Computed values

GaAs, Sn at the Ga position complexed with H in an interstitial position, charge +1, spin 1/2, about C3v symmetry, nucleus: As with 4 Ga at 2.45 Å, 6.22 Å from the atom with the most spin, mean of 3 alike / PBEsol on HSE06 geometries (remark: this charge is never the stable one; the isotropic part lacks core polarization; in a test radical the isotropic part was over 25% off the all-electron value) / isotropic ⁷⁵As hyperfine coupling a 18.1 MHz / axial ⁷⁵As hyperfine coupling b (A∥ = a + 2b) 7.47 MHz